Calculated properties

ordered Ta0.75Nb0.25P (space group Imm2, No. 44)
functional: HSEsol
density of electronic states g(E) within roughly 0.2 eV on either side of the Fermi level: 0.122 states/eV per atom

MoP2(100) surface (space group Cmc21, No. 36), 7.8 Å thin film
functional: MS-PBEl
density of electronic states g(E) within roughly 0.2 eV on either side of the Fermi level: 0.718 states/eV per atom

mu-Ta7Ni6(10-11) surface, 12.5 Å thin film
functional: DFT (PBEsol)
density of electronic states g(E) within roughly 0.2 eV on either side of the Fermi level: 1.072 states/eV per atom

MgSnP(100) surface (space group P4/nmm, No. 129), 13.1 Å thin film
functional: DFT (LDA)
remark: doubtful
density of electronic states g(E) within roughly 0.2 eV on either side of the Fermi level: 0.277 states/eV per atom

SrTl (space group Pm-3m), (110) surface, 17.0 Å film
functional: PBEsol+D3(BJ)
density of electronic states g(E) within roughly 0.2 eV on either side of the Fermi level: 0.700 states/eV per atom

Mg4Sn3(110) surface (space group Immm, No. 71), 7.9 Å thin film
functional: hybrid DFT (HSE06)
remark: doubtful
density of electronic states g(E) within roughly 0.2 eV on either side of the Fermi level: 0.423 states/eV per atom

AuGa(110) surface (space group Pnma, No. 62), 6.2 Å thin film
functional: DFT (r2SCAN)
density of electronic states g(E) within roughly 0.2 eV on either side of the Fermi level: 0.268 states/eV per atom

CaVO3, (100) slab, approx. thickness 8 Å, S instead of the outermost O
functional: DFT (r2SCAN)
remark: doubtful
density of electronic states g(E) within roughly 0.2 eV on either side of the Fermi level: 0.173 states/eV per atom
near-E_F spin polarization: 99.76 %